Computed values

Compound	Case	Theory	Remark	(+1/−1) thermodynamic transition level below the conduction band edge [eV]	(+1/−1) thermodynamic transition level above the valence band edge [eV]
amorphous InGaZnO4 (quenching rate = 3 K/ps) with one O atom replaced by N	In–O bond distances of 2.06, 2.09 and 2.10 Å at this oxygen site before the defect is introduced	DD-PBE0	a learned potential made the glass; not checked against measurements, and a related check on crystals missed; one site in one model	1.20	2.38